First-principles data

formula, symmetry, system, theory, remark, result
Al(Me-amd)Cl2(ads) → AlCl2(ads) + Me-amd(ads) on IrAl(110) (Al/Ir-terminated), -, "Me-amd: N,N'-dimethylacetamidinate", r2SCAN+rVV10//rev-vdW-DF2, this method puts whole depositions too far uphill, "surface reaction energy ΔE, each adsorbate in its own cell 0.09 eV"
InGaZnO4 in the amorphous phase, -, "Ga atom (neighbours O at 1.84, 1.85, 1.86 and 1.88 Å; nearest metal Zn at 3.12 Å; 4.6 Å from the defect) at an O vacancy (charge +1; the missing O was bonded to 1 In and 3 Zn; nearest metals Zn at 1.9 Å, Zn at 2.0 Å, In at 2.2 Å, Zn at 2.4 Å and Ga at 3.4 Å)", LAK on r2SCAN geometries, a learned potential made the glass; it may ionize in a larger cell; this form is never the stable one in HSE06, Ns↑ − Ns↓ in the atom's PAW sphere 0.006 electrons; p-electron spin moment of the atom within its PAW sphere 0.003 electrons; d-projected spin population within the atomic PAW sphere 0.000 electrons
TiN(211) surface, #225, "15.5 Å slab model cleaved across an interlayer gap of 0.86 Å, relaxed with (1×1) periodicity, each face ending in Ti and N, Ti atom 1.44 Å deeper than the atom nearest the vacuum", r2SCAN, r2SCAN probably overstates the clean faces' magnetism, out-of-plane displacement Δz from the bulk site (positive outward) 0.11 Å; lateral displacement relative to the bulk-terminated position 0.01 Å; Bader charge 1.88 e; shortest Ti-N interatomic distance 1.952 Å; magnetic moment on the atom 0.00 μB
alpha-quartz SiO2, -, "C in an interstitial position (C_i), total spin moment of 1 μB in the +1 charge state and 0 μB in the 0 charge state", HSE06 + one-dimensional multiphonon theory, "one charge is never the lowest (negative U); the same atoms are lower as another defect; such values missed their lab check badly, and real capture can be far faster", "hole-capture cross section of the 0 charge state at 300 K, direct multiphonon process 1.5e-19 cm²; hole-capture cross section of the 0 charge state at 150 K, direct multiphonon process 1.4e-19 cm²; hole-capture cross section of the 0 charge state at 450 K, direct multiphonon process 2.5e-19 cm²; direct multiphonon hole capture coefficient at 300 K for the defect in charge state 0 8.6e-13 cm³/s; Ea(σp) near 300 K, q = 0 before capture 0.02 eV"
amorphous oxide of In and Ga in the atomic ratio 2:1, -, "H atom (neighbours Ga at 1.81 Å (which has 5 O), In at 1.83 Å (4 O); nearest O at 2.46 and 2.52 Å) at interstitial H (charge -1; as H on metal; nearest metals Ga at 1.8 Å, In at 1.8 Å, In at 2.9 Å, Ga at 3.0 Å and Ga at 3.3 Å)", HSE06 on r2SCAN geometries, "such values missed their lab check, which had only other elements; a learned potential made the glass; usually not the lowest form at this charge", C_Q(²H) 0.070 MHz; asymmetry parameter of the nuclear quadrupole interaction 0.17
"In-Ga-Zn oxide (amorphous, 1:3:6 metal atomic ratio)", -, "Zn atom (bonded to 4 O; 3.84 Å from the defect) (the lower in coupling of 2 such) at an O vacancy holding one H (charge -1; as H on metal; the missing O was bonded to 2 Ga and 1 Zn; nearest metals Ga at 1.8 Å, Zn at 2.0 Å, Ga at 2.4 Å, Zn at 2.5 Å and Zn at 3.1 Å)", r2SCAN, "such values missed their lab check; a learned potential made the glass; it may ionize in a larger cell; metals trap two of the electrons, and in HSE06 such forms are almost never as stable as charge +1", ⁶⁷Zn quadrupolar coupling constant C_Q -17.4 MHz; asymmetry parameter of the nuclear quadrupole interaction 0.38
Co, P63/mmc, "cleavage through a sheet of Mo on Co sites in the (0001) plane, 4.78 Mo per nm² or 1 per 4 primitive cells of the plane, neutral cell, cut between atomic planes 1.98 Å apart", PBEsol, -, "energy per unit area to pull the two half-crystals rigidly apart by 2.2 Å 4.886 J/m^2; ideal work of separation (rigid, fully separated) 5.273 J/m^2"
bare α-Al2O3(0001), -, "N atom (in C4H12NSi; bonded to 2 C and Si, and to Al of the surface) of reacted SiMe2(NMe2)2 (split into C4H12NSi (on Al and O) and C2H6N (on Al)), coverage 0.73 per nm²", r2SCAN ΔSCF on r2SCAN+rVV10 geometries, not checked against measurements; other products may be lower, "N 1s core-level binding energy minus that of N bonded to 2 C and one Si in SiMe2(NMe2)2(g) 0.98 eV; N 1s XPS binding energy shift due to initial-state effects, relative to N attached to 2 C and Si in bis(dimethylamino)dimethylsilane (BDMADMS) vapor 1.94 eV; final-state contribution to the N 1s binding-energy shift relative to N bonded to 2 C and Si in gas-phase SiMe2(NMe2)2 -0.96 eV"
WSi2, I4/mmm, "free-standing 0.46 nm diameter [100] nanowire, 4 atoms per repeat, as W2Si2", r2SCAN, "the relaxation wasn't fully converged; magnetic here, unlike the bulk, perhaps spuriously; functionals differ widely on its moments", "largest atomic moment, m_max 0.51 μB; minimum atomic magnetic moment m_min (negative when opposite to the largest moment) 0.06 μB; signed sum of atomic magnetic moments in the 4-atom cell 1.14 μB"
Al(CH3)3Cl* dissociation to Al(CH3)3* + Cl* at the (0001) surface of ruthenium, -, -, rev-vdW-DF2, this method puts whole depositions too far uphill; a bond is so stretched that an adsorbate may be little more than its pieces, "surface reaction energy ΔE, each adsorbate in its own cell 0.27 eV"
polar Pca2₁ phase of Hf0.5Zr0.5O2 with 3.12 cat.% Sr and compensating vacancies on 1.56% of O sites, -, "(001) film, in-plane biaxial strain +3%, a single quasi-random Zr16Hf15SrO63 configuration", PBEsol, not checked against measurements, computed band gap Eg (counting any defect levels) 3.5 eV
O_i in a-In-Zn-O (In:Zn = 1:2), -, "average over sites, Fermi energy at the conduction band bottom, with respect to ½O2", DD-PBE0, "a learned potential made the glass; not checked against measurements, and a related check on crystals missed", "defect formation energy, q = 0 0.76 eV; defect formation energy, q = -2 -1.16 eV"